PBEsol predicts that the Ca_i defect in beta-silicon carbide (in the lowest form on its migration path) (remark: a rival form or path lies close; not checked against measurements) has a lowest principal value of the elastic dipole tensor for q = +2, EF = E_VBM (positive = expansive) of 19.6 eV, an intermediate principal value of the elastic dipole tensor (positive = expansive) for charge state +2, Fermi level at the VBM of 29.9 eV and a largest principal value of the elastic dipole tensor in charge state +2 with the Fermi level at the VBM (positive for lattice expansion) of 36.2 eV.

r2SCAN gives the O_i defect in wurtzite aluminum nitride in P63mc (in its lowest form at each charge) (remark: not checked against measurements) an algebraically smallest eigenvalue of Pij, the elastic dipole tensor, in the 0 charge state (positive if the crystal expands) of 7.1 eV, an intermediate eigenvalue of the elastic dipole tensor in charge state 0 (positive for lattice expansion) of 11.9 eV and a largest principal value of the elastic dipole tensor in charge state 0 (positive for lattice expansion) of 17.0 eV.

DD-r²SCAN gives the Mg_Al defect in α-alumina in R-3c (in its lowest form at each charge) (remark: the supercell may bias an open shell's anisotropy; not checked against measurements) a lowest principal value of the elastic dipole tensor for q = +1, EF = E_VBM (positive = expansive) of 6.9 eV, an intermediate principal value of the elastic dipole tensor (positive = expansive) for charge state +1, Fermi level at the VBM of 11.5 eV and a largest principal value of the elastic dipole tensor in charge state +1 with the Fermi level at the VBM (positive for lattice expansion) of 19.2 eV.

r2SCAN gives the C_Si-H_i complex in β-silicon nitride (in its lowest form at each charge) (remark: not checked against measurements) a lowest principal value of the elastic dipole tensor for q = -3, EF = E_VBM (positive = expansive) of -3.4 eV, an intermediate principal value of the elastic dipole tensor (positive = expansive) for charge state -3, Fermi level at the VBM of 10.5 eV and a largest principal value of the elastic dipole tensor in charge state -3 with the Fermi level at the VBM (positive for lattice expansion) of 20.6 eV.

HSE06 gives the F_O defect in rhombohedral perovskite lanthanum aluminate (in its lowest form at each charge) (remark: rough, as the host's stress is far from linear; not checked against measurements) a lowest principal value of the elastic dipole tensor for q = +1, EF = E_VBM (positive = expansive) of 0.8 eV, an intermediate principal value of the elastic dipole tensor (positive = expansive) for charge state +1, Fermi level at the VBM of 1.6 eV and a largest principal value of the elastic dipole tensor in charge state +1 with the Fermi level at the VBM (positive for lattice expansion) of 1.6 eV.

HSE06 gives C on O's site next to interstitial H in bixbyite In2O3 in Ia-3 (in its lowest form at each charge) (remark: not checked against measurements) a lowest principal value of the elastic dipole tensor for q = -1, EF = E_VBM (positive = expansive) of 7.3 eV, an intermediate principal value of the elastic dipole tensor (positive = expansive) for charge state -1, Fermi level at the VBM of 8.4 eV and a largest principal value of the elastic dipole tensor in charge state -1 with the Fermi level at the VBM (positive for lattice expansion) of 9.2 eV.

RPBE gives the Pd_Rh-V_Rh complex in face-centered cubic rhodium (in the lowest form on its migration path) (remark: a rival form or path lies close; the same calculation in PBEsol missed its lab check) a lowest principal value of the force dipole tensor (positive when it dilates the crystal) of -5.5 eV, a P2, elastic dipole tensor eigenvalue with P1 ≤ P2 ≤ P3 (positive for expansion) of -5.3 eV and a P1 (elastic dipole principal values ordered P1 ≥ P2 ≥ P3, positive for dilatation of the crystal) of -4.9 eV.

DD-r²SCAN gives the B_Ga-V_N complex in wurtzite gallium nitride (in its lowest form at each charge) (remark: not checked against measurements) a lowest principal value of the elastic dipole tensor for q = +1, EF = E_VBM (positive = expansive) of -20.9 eV, an intermediate principal value of the elastic dipole tensor (positive = expansive) for charge state +1, Fermi level at the VBM of -20.9 eV and a largest principal value of the elastic dipole tensor in charge state +1 with the Fermi level at the VBM (positive for lattice expansion) of -3.6 eV.

r2SCAN predicts that the B_Si-C_Si complex in alpha-quartz silica (in its lowest form at each charge) (remark: the pair may not be bound; not checked against measurements) has a lowest principal value of the elastic dipole tensor for q = -1, EF = E_VBM (positive = expansive) of -12.5 eV, an intermediate principal value of the elastic dipole tensor (positive = expansive) for charge state -1, Fermi level at the VBM of -11.8 eV and a largest principal value of the elastic dipole tensor in charge state -1 with the Fermi level at the VBM (positive for lattice expansion) of -6.4 eV.

HSE06 predicts that the As_Ge-V_O complex in rutile germanium dioxide (in its lowest form at each charge) (remark: not checked against measurements) has a lowest principal value of the elastic dipole tensor for q = +1, EF = E_VBM (positive = expansive) of -1.0 eV, an intermediate principal value of the elastic dipole tensor (positive = expansive) for charge state +1, Fermi level at the VBM of 3.2 eV and a largest principal value of the elastic dipole tensor in charge state +1 with the Fermi level at the VBM (positive for lattice expansion) of 14.4 eV.

RPBE gives Pt on Mo's site next to a vacancy of Mo in Mo in Im-3m (in the lowest form on its migration path) (remark: a rival form or path lies close; the same calculation in PBEsol missed its lab check) a lowest principal value of the force dipole tensor (positive when it dilates the crystal) of -11.9 eV, a P2, elastic dipole tensor eigenvalue with P1 ≤ P2 ≤ P3 (positive for expansion) of -9.2 eV and a P1 (elastic dipole principal values ordered P1 ≥ P2 ≥ P3, positive for dilatation of the crystal) of -9.2 eV.

HSE06 predicts that the Be_Ga defect in beta-gallium oxide (in its lowest form at each charge) (remark: the supercell may bias an open shell's anisotropy; not checked against measurements) has an algebraically smallest eigenvalue of Pij, the elastic dipole tensor, in the 0 charge state (positive if the crystal expands) of -9.5 eV, an intermediate eigenvalue of the elastic dipole tensor in charge state 0 (positive for lattice expansion) of -7.6 eV and a largest principal value of the elastic dipole tensor in charge state 0 (positive for lattice expansion) of -4.3 eV.

r2SCAN gives the Cl_O-V_O complex in monoclinic zirconia in P21/c (in the lowest form on its migration path) (remark: a rival form or path lies close; not checked against measurements) a lowest principal value of the elastic dipole tensor for q = +1, EF = E_VBM (positive = expansive) of -3.5 eV, an intermediate principal value of the elastic dipole tensor (positive = expansive) for charge state +1, Fermi level at the VBM of 4.1 eV and a largest principal value of the elastic dipole tensor in charge state +1 with the Fermi level at the VBM (positive for lattice expansion) of 16.8 eV.

HSE06 gives the N_O-Si_Hf complex in HZO in Pc (an ordered alloy, in its lowest form at each charge) (remark: the supercell may bias an open shell's anisotropy; not checked against measurements) a lowest principal value of the elastic dipole tensor for q = +2, EF = E_VBM (positive = expansive) of -5.9 eV, an intermediate principal value of the elastic dipole tensor (positive = expansive) for charge state +2, Fermi level at the VBM of 2.9 eV and a largest principal value of the elastic dipole tensor in charge state +2 with the Fermi level at the VBM (positive for lattice expansion) of 12.8 eV.

PBEsol gives interstitial Sn in HfO2 in Pca21 (in the lowest form on its migration path) (remark: a rival form or path lies close; not checked against measurements) an algebraically smallest eigenvalue of Pij, the elastic dipole tensor, in the 0 charge state (positive if the crystal expands) of 34.9 eV, an intermediate eigenvalue of the elastic dipole tensor in charge state 0 (positive for lattice expansion) of 37.8 eV and a largest principal value of the elastic dipole tensor in charge state 0 (positive for lattice expansion) of 42.0 eV.

r2SCAN gives the V_As-H_i complex in B3 aluminum arsenide (in its lowest form at each charge) (remark: not checked against measurements) a lowest principal value of the elastic dipole tensor for q = -1, EF = E_VBM (positive = expansive) of -19.5 eV, an intermediate principal value of the elastic dipole tensor (positive = expansive) for charge state -1, Fermi level at the VBM of -5.9 eV and a largest principal value of the elastic dipole tensor in charge state -1 with the Fermi level at the VBM (positive for lattice expansion) of 0.7 eV.

HSE06 predicts that the P_i defect in hexagonal lanthanum oxide (in the lowest form on its migration path) (remark: not checked against measurements) has a lowest principal value of the elastic dipole tensor for q = -1, EF = E_VBM (positive = expansive) of 19.1 eV, an intermediate principal value of the elastic dipole tensor (positive = expansive) for charge state -1, Fermi level at the VBM of 25.7 eV and a largest principal value of the elastic dipole tensor in charge state -1 with the Fermi level at the VBM (positive for lattice expansion) of 25.7 eV.

DD-r²SCAN gives the N_Si-O_i complex in diamond cubic silicon (in its lowest form at each charge) a lowest principal value of the elastic dipole tensor for q = -1, EF = E_VBM (positive = expansive) of -18.3 eV, an intermediate principal value of the elastic dipole tensor (positive = expansive) for charge state -1, Fermi level at the VBM of -7.5 eV and a largest principal value of the elastic dipole tensor in charge state -1 with the Fermi level at the VBM (positive for lattice expansion) of 7.4 eV.

HSE06 gives Ti on In's site next to a vacancy of In in zinc-blende InP in F-43m (in the lowest form on its migration path) (remark: the same calculation in r2SCAN missed its lab check) a lowest principal value of the elastic dipole tensor for q = -2, EF = E_VBM (positive = expansive) of -11.2 eV, an intermediate principal value of the elastic dipole tensor (positive = expansive) for charge state -2, Fermi level at the VBM of -10.3 eV and a largest principal value of the elastic dipole tensor in charge state -2 with the Fermi level at the VBM (positive for lattice expansion) of -10.2 eV.

DD-r²SCAN predicts that the Al_Y-H_i complex in cubic yttrium oxide (in its lowest form at each charge) (remark: the pair may not be bound; not checked against measurements) has a lowest principal value of the elastic dipole tensor for q = -1, EF = E_VBM (positive = expansive) of -15.4 eV, an intermediate principal value of the elastic dipole tensor (positive = expansive) for charge state -1, Fermi level at the VBM of -11.2 eV and a largest principal value of the elastic dipole tensor in charge state -1 with the Fermi level at the VBM (positive for lattice expansion) of -8.7 eV.

RPBE gives the Re_Co defect in hcp cobalt (remark: this method missed its lab check) a lowest principal value of the force dipole tensor (positive when it dilates the crystal) of 2.1 eV, a P2, elastic dipole tensor eigenvalue with P1 ≤ P2 ≤ P3 (positive for expansion) of 4.0 eV and a P1 (elastic dipole principal values ordered P1 ≥ P2 ≥ P3, positive for dilatation of the crystal) of 4.0 eV.

HSE06 gives the V_Zn-V_Zn complex in sphalerite (zinc sulfide) (in its lowest form at each charge) (remark: not checked against measurements) a lowest principal value of the elastic dipole tensor for q = -2, EF = E_VBM (positive = expansive) of -8.2 eV, an intermediate principal value of the elastic dipole tensor (positive = expansive) for charge state -2, Fermi level at the VBM of -2.0 eV and a largest principal value of the elastic dipole tensor in charge state -2 with the Fermi level at the VBM (positive for lattice expansion) of -0.8 eV.

r2SCAN predicts that the Na_i defect in cubic scandium oxide in Ia-3 (in the lowest form on its migration path) (remark: not checked against measurements) has a lowest principal value of the elastic dipole tensor for q = +1, EF = E_VBM (positive = expansive) of 8.1 eV, an intermediate principal value of the elastic dipole tensor (positive = expansive) for charge state +1, Fermi level at the VBM of 8.1 eV and a largest principal value of the elastic dipole tensor in charge state +1 with the Fermi level at the VBM (positive for lattice expansion) of 8.4 eV.

PBEsol predicts that the Cl_N defect in theta-tantalum nitride (remark: not checked against measurements) has a lowest principal value of the force dipole tensor (positive when it dilates the crystal) of 17.9 eV, a P2, elastic dipole tensor eigenvalue with P1 ≤ P2 ≤ P3 (positive for expansion) of 17.9 eV and a P1 (elastic dipole principal values ordered P1 ≥ P2 ≥ P3, positive for dilatation of the crystal) of 19.7 eV.

PBEsol predicts that the B_i defect in zinc-blende GeSi in F-43m (an ordered alloy, in the lowest form on its migration path) (remark: a rival form or path lies close; not checked against measurements) has a lowest principal value of the elastic dipole tensor for q = +1, EF = E_VBM (positive = expansive) of 1.4 eV, an intermediate principal value of the elastic dipole tensor (positive = expansive) for charge state +1, Fermi level at the VBM of 7.2 eV and a largest principal value of the elastic dipole tensor in charge state +1 with the Fermi level at the VBM (positive for lattice expansion) of 13.8 eV.

HSE06 predicts that the V_In-H_i complex in CuAu-I ordered As2GaIn (an ordered alloy, in its lowest form at each charge) (remark: not checked against measurements) has a lowest principal value of the elastic dipole tensor for q = -1, EF = E_VBM (positive = expansive) of -13.1 eV, an intermediate principal value of the elastic dipole tensor (positive = expansive) for charge state -1, Fermi level at the VBM of -6.9 eV and a largest principal value of the elastic dipole tensor in charge state -1 with the Fermi level at the VBM (positive for lattice expansion) of -1.6 eV.

DD-r²SCAN predicts that Mn on Ge's site in diamond-cubic Ge in Fd-3m (in its lowest form at each charge) has an algebraically smallest eigenvalue of Pij, the elastic dipole tensor, in the 0 charge state (positive if the crystal expands) of -0.5 eV, an intermediate eigenvalue of the elastic dipole tensor in charge state 0 (positive for lattice expansion) of -0.5 eV and a largest principal value of the elastic dipole tensor in charge state 0 (positive for lattice expansion) of 5.9 eV.

HSE06 predicts that the Ru_C defect in carbon in Fd-3m (in its lowest form at each charge) has a lowest principal value of the elastic dipole tensor for q = +1, EF = E_VBM (positive = expansive) of 33.4 eV, an intermediate principal value of the elastic dipole tensor (positive = expansive) for charge state +1, Fermi level at the VBM of 33.4 eV and a largest principal value of the elastic dipole tensor in charge state +1 with the Fermi level at the VBM (positive for lattice expansion) of 40.3 eV.